{"formula": "TlInTeO6", "sg": "P321", "xc": "an optimally tuned hybrid (PBE-based)", "tuned short-range exact-exchange mixing parameter [%]": 22.8, "Wannier spread Ω of the orbital used for tuning [Å²]": 0.93}
{"formula": "Li7CuTe2O10", "sg": "P-1, #2", "xc": "an optimally tuned hybrid (PBE-based)", "tuned short-range exact-exchange mixing parameter [%]": 29.7, "Wannier spread Ω of the orbital used for tuning [Å²]": 2.68}